AuPdSn2 [P-3m1], (10-10)-oriented surface, 11.0 Å film | PBE | vacuum work function 4.20 eV
Ti2NbWCo8 [Pmm2], neutral Ti vacancy (next to 12 Co, 2 Nb and 2 Ti), 24-atom cell | PBEsol | mean outward NN displacement Δr around the defect -0.025 Å | largest host-atom relaxation distance 0.278 Å